Computed values

yttrium platinum phosphide YPtP [P6_3/mmc] by r²SCAN -> permittivity at 633 nm (ε1) 3.7, permittivity at 633 nm (ε2) 12
Pd8SbAs2 [C2/m] by r²SCAN -> permittivity at 633 nm (ε1) -5.5, permittivity at 633 nm (ε2) 17
intermetallic Ca2TaIr4Ga3 [P-4m2] by r²SCAN -> permittivity at 633 nm (ε1) -3.9, permittivity at 633 nm (ε2) 22
PbPd2O4 [I41/a] by r²SCAN -> permittivity at 633 nm (ε1) 7.5, permittivity at 633 nm (ε2) 13
intermetallic Rh7Ir5 [Cmmm] by r²SCAN -> permittivity at 633 nm (ε1) -34, permittivity at 633 nm (ε2) 38
intermetallic Sc5Rh6Ga [Immm] by r²SCAN -> permittivity at 633 nm (ε1) -4.2, permittivity at 633 nm (ε2) 13
intermetallic Sr2Ir2Zn3 [C2/m] by r²SCAN -> permittivity at 633 nm (ε1) -5.7, permittivity at 633 nm (ε2) 13
intermetallic V2CoPt [P4/mmm] by r²SCAN -> permittivity at 633 nm (ε1) -1.3, permittivity at 633 nm (ε2) 34
orthorhombic PdSe2 [Pbca] by r²SCAN+rVV10 -> permittivity at 633 nm (ε1) 8.3, permittivity at 633 nm (ε2) 18
As2 Se1 Si1 Y4 [I-4m2] by r²SCAN -> permittivity at 633 nm (ε1) 7.1, permittivity at 633 nm (ε2) 9.3
intermetallic TiVFe4 [F-43m] by r²SCAN -> permittivity at 633 nm (ε1) -6.4, permittivity at 633 nm (ε2) 34
BaNiSi3 [I4mm] by r²SCAN -> permittivity at 633 nm (ε1) 4.0, permittivity at 633 nm (ε2) 15
intermetallic Pd2Ag8Au [C2/m] by r²SCAN -> permittivity at 633 nm (ε1) -10, permittivity at 633 nm (ε2) 9.1
lanthanum palladium platinum antimonide La2PdPt3Sb4 [P-4m2] by r²SCAN -> permittivity at 633 nm (ε1) 4.3, permittivity at 633 nm (ε2) 18
Ta2BSb [P63/mmc] by r²SCAN -> permittivity at 633 nm (ε1) -2.8, permittivity at 633 nm (ε2) 20
indium antimonide In3Sb [P6_3/mmc] by r²SCAN+rVV10 -> permittivity at 633 nm (ε1) -39, permittivity at 633 nm (ε2) 37
C1 Te2 V2 [P-3m1] by r²SCAN+rVV10 -> permittivity at 633 nm (ε1) 7.6, permittivity at 633 nm (ε2) 22
YAg3Ga3 [P21/m] by r²SCAN -> permittivity at 633 nm (ε1) -5.8, permittivity at 633 nm (ε2) 30
Ba4BiOTe [Cmcm] by r²SCAN+rVV10 -> permittivity at 633 nm (ε1) 7.8, permittivity at 633 nm (ε2) 2.7
intermetallic CaY2In9 [P4/mmm] by r²SCAN -> permittivity at 633 nm (ε1) -23, permittivity at 633 nm (ε2) 25
intermetallic MgHf3Ir4 [R-3m] by r²SCAN -> permittivity at 633 nm (ε1) 0.42, permittivity at 633 nm (ε2) 14
strontium gallium germanide Sr2GaGe3 [Cm] by r²SCAN -> permittivity at 633 nm (ε1) 13, permittivity at 633 nm (ε2) 11
CaPtP2 [P2/m] by r²SCAN -> permittivity at 633 nm (ε1) 9.5, permittivity at 633 nm (ε2) 13
intermetallic MgBi2 [Cmcm] by r²SCAN+rVV10 -> permittivity at 633 nm (ε1) -6.8, permittivity at 633 nm (ε2) 17
intermetallic Pd4Al3 [R-3] by r²SCAN -> permittivity at 633 nm (ε1) -8.8, permittivity at 633 nm (ε2) 6.8
As1 Er1 Se1 [Pnma] by r²SCAN -> permittivity at 633 nm (ε1) 1.5, permittivity at 633 nm (ε2) 16
scandium tantalum nitride Sc4TaN5 [Immm] by r²SCAN -> permittivity at 633 nm (ε1) -2.9, permittivity at 633 nm (ε2) 2.5
intermetallic Sr3Zn2Ga2 [C2/m] by r²SCAN -> permittivity at 633 nm (ε1) -3.2, permittivity at 633 nm (ε2) 14
Pd12PtIn3 [P4/mmm] by r²SCAN -> permittivity at 633 nm (ε1) -8.2, permittivity at 633 nm (ε2) 18
La3Au2Zn2Si4 [Immm] by r²SCAN -> permittivity at 633 nm (ε1) 7.2, permittivity at 633 nm (ε2) 21
As1 Cu2 P1 Si2 Zr2 [P4mm] by r²SCAN -> permittivity at 633 nm (ε1) 7.7, permittivity at 633 nm (ε2) 20
intermetallic CaIrSn [P4/nmm] by r²SCAN+rVV10 -> permittivity at 633 nm (ε1) 1.8, permittivity at 633 nm (ε2) 17